When AlV$_{2}$O$_{4}$ [Pmma] is calculated with r2SCAN+U, the incompressibility is 191 GPa.
When CuZnBeAlTe4 [I-4] is calculated with r²SCAN, the r2SCAN electronic dielectric constant is 7.94.
When SnV$_{2}$I$_{6}$ [P$\bar{3}$1m] is calculated with r2SCAN+rVV10, Reuss's bound at 300 K, the r2SCAN-calculated K$_{Reuss}$ at room temperature is 13.6 GPa.
When RbTi5N6 [P-3m1] is calculated with r²SCAN, the incompressibility is 208 GPa.
When Zn2SiO4 [I-42d] (ion: H, by: interstitial, directions: 1) is calculated with r2SCAN (on a learned potential's structures, which DFT didn't relax again where its forces were small, with any size correction from that potential's own relaxations), the lowest energy barrier for long-range migration of interstitial H is 0.62 eV.
When Pt2Ti9N8 [I4/mmm] is calculated with r²SCAN, the volume is 10.6 Å³ per atom.
When Ag2HgSiTeSe3 [Cm] is calculated with r2SCAN+rVV10, the shear modulus of elasticity is 13 GPa and the modulus of elasticity in tension is 34 GPa.
When BaThO3 [Pnma] is calculated with r2SCAN+rVV10, the enthalpy of formation is -3.68 eV per atom.
When WGe [P4/nmm] is calculated with r²SCAN, the enthalpy of formation is 0.11 eV per atom.
When Pd$_{7}$RhS$_{8}$ [P$\bar{4}$] is calculated with r²SCAN, the magnetic moment per atom is 0.00 μB/atom.
We ran HSE on Ni6GeSe2 [P-62m] and found that its highest magnetic moment on any atom is 1.01 μB and its J$_{s}$ is 0.18 T.
When PaNi5 [P6/mmm] is calculated with r²SCAN, the enthalpy of formation is -0.35 eV per atom.
We ran a learned potential (on structures that it relaxed and DFT didn't) on Zr5ZnSb2 [I4/mcm] (ion: Zr, by: vacancy, directions: 1) and found that its Zr vacancy migration barrier along the lowest-energy path (machine-learning potential) is 0.93 eV.
When KS$_{9}$ [C2] is calculated with HSE, the calculated E$_{g}$ (direct) is 2.71 eV.
We ran r2SCAN+rVV10 on Na$_{7}$Mg$_{8}$CdOF$_{23}$ [P1] and found that its enthalpy of formation is -3.46 eV per atom.
We ran r2SCAN+rVV10 on the (0 0 1) surface of NiRuTe$_{4}$ [P2$_{1}$/c] and found that its E$_{surf}$ is 0.80 J/m^2.
We ran r²SCAN on the (10$\bar{1}$0) surface of LiNi$_{5}$Sn$_{3}$ [P6$_{3}$22] (remark: on (10−10), C next to Ni, O to Li, Ni and Sn) and found that its energy barrier for CO$_{2}$ dissociation from the molecularly adsorbed state (r²SCAN) is 0.46 eV and its r2SCAN dissociative adsorption energy of CO$_{2}$ (adjacent fragments) is -0.53 eV.
We ran r²SCAN on Ni2Pd2Pt5 [I4/mmm] and found that its ρ is 16.89 g/cm^3, its formation energy ΔE$_{cp}$ relative to the most competing phases is 30 meV atom⁻¹, its cohesion energy is 5.18 eV per atom and its density of states at the Fermi level is 1.03 per eV per atom.
We ran r²SCAN on Cr$_{3}$SnC$_{6}$SbTe$_{2}$ [P3m1] and found that its ρ is 4.88 g/cm^3, its formation energy ΔE$_{cp}$ relative to the most competing phases is 87 meV atom⁻¹, its cohesion energy is 5.17 eV per atom and its density of states at the Fermi level is 0.16 per eV per atom.
We ran r²SCAN on NaWO$_{3}$ [Pm$\bar{3}$m] and found that its magnetic moment per atom is 0.00 μB/atom.
When Ir$_{2}$ZnAl$_{2}$ [P$\bar{3}$m1] is calculated with r²SCAN, the magnetic moment per atom is 0.00 μB/atom.
When CaAl$_{3}$ [R$\bar{3}$m] is calculated with r²SCAN, the shear modulus of elasticity is 36 GPa and the modulus of elasticity in tension is 90 GPa.
When the (10$\bar{1}$16) surface of Dy$_{2}$Mg$_{2}$NiCuBi$_{4}$ [R3m] is calculated with r²SCAN, the non-dissociative H$_{2}$ adsorption energy with the r2SCAN functional is -0.65 eV.
When the (12$\bar{3}$1) surface of WOs$_{3}$Ir$_{3}$ [P6$_{3}$/m] is calculated with r²SCAN, the work function is 5.23 eV.
We ran evGW0 on CsTaS$_{3}$ [Cmc2$_{1}$] and found that its calculated band gap is 1.73 eV.
When the (0 0 1) surface of Ta$_{2}$WAu [P4/mmm] is calculated with r²SCAN, the non-dissociative H$_{2}$O adsorption energy with the r2SCAN functional is -0.79 eV.
When the (10$\bar{1}$0) surface of Ti$_{4}$AlO$_{2}$ [P6$_{3}$/mmc] is calculated with r²SCAN, the work function is 3.58 eV.
When CsSc3O5 [P-6m2] is calculated with r²SCAN, the enthalpy of formation is -3.31 eV per atom.
When TlInTeO$_{6}$ [P4$_{2}$nm] is calculated with HSE, the calculated E$_{g}$ (direct) is 1.67 eV and the calculated band gap including spin-orbit coupling is 1.59 eV.
When Co$_{2}$Ni$_{5}$In [I4/mmm] is calculated with r²SCAN (remark: the magnetic order is undecided), the highest magnetic moment on any atom is 2.07 μB, the J$_{s}$ is 0.80 T, the absolute spin polarisation at the Fermi level is 52 % and the energy advantage of parallel spin alignment over the best alternative arrangement is 4 meV per magnetic atom.
When Sc$_{2}$FeCo$_{5}$B$_{2}$ [P4/mbm] is calculated with r²SCAN, the shear modulus of elasticity is 124 GPa and the modulus of elasticity in tension is 306 GPa.
When the (1 0 $\bar{1}$) surface of Cs$_{3}$InO$_{3}$ [P$\bar{1}$] is calculated with r²SCAN, the non-dissociative H$_{2}$ adsorption energy with the r2SCAN functional is -0.14 eV.